Calculated properties

V2ScLuO8 [I-4m2] | HISS | volume: 12.1 Å³/atom
AlInPSb [Pmm2], with the lattice vectors of InGaPSb | evGW@r2SCAN | computed bandgap: 1.09 eV
Mn2OsSi [Pmmm], +2.4% biaxial strain in the (100) plane, other dimensions held | DFT-LDA (remark: doubtful) | computed bandgap: 0.00 eV
Ga3Ag [P4/mmm] | GGA-PBEsol (remark: doubtful) | mean magnitude of the group velocity on the Fermi surface: 10.14 10⁵ m/s
IrPTe [P2_13] | r²SCAN | volume: 18.6 Å³/atom
Sr2AlNbO6 [Fm-3m] | HSE | computed minimum vertical band gap: 4.612 eV
WSnCu6Se4S4 [Imm2], +2.4% biaxial strain in (010), no Poisson relaxation | DD-RSH-CAM | computed minimum vertical band gap: 1.794 eV
Cu2Si [Immm] | PET-OMAD-S (machine-learned potential) | VRH shear modulus G: 37.95 GPa | isotropic Young's modulus in the Voigt–Reuss–Hill (VRH) scheme: 104.8 GPa | Poisson's ratio (Hill): 0.381 | speed of sound (longitudinal, polycrystalline): 5.221 km/s | speed of sound (shear waves, polycrystal): 2.289 km/s | elastic Debye temperature θ_D: 337.4 K
H4SnP2F2 [C2/m] | RS-DDH | computed minimum vertical band gap: 3.021 eV
CuZnHgBTe4 [I-4] | HSE | formation energy from the elements: -0.19 eV atom⁻¹
CuSr2LiO4 [P4/mmm], with the lattice vectors of LiSr2AgO4 | GGA-PBEsol (remark: doubtful: two programs disagree under PBEsol) | softest optical mode frequency at q = 0 (negative if unstable): 72.62 1/cm
Al2CuAg [I4/mmm] | GGA-PBEsol | bulk modulus K: 112 GPa
Cu3Mo [P6_3/mmc] | AM05 | volume: 12.4 Å³/atom
boron monoselenide (BSe) [Fmm2] | r2SCAN+D3(BJ) | softest optical mode frequency at q = 0 (negative if unstable): 123.3 1/cm
CoC2N2S2 [P-1] | r2SCAN+rVV10 | formation energy from the elements: 0.07 eV atom⁻¹ [experiment: CoC2N2S2 (C2/m): formation enthalpy = 24.2 kcal/mol (298 K, thiocyanate)]
VGeSb [I4mm] | HSE | computed bandgap: 0.00 eV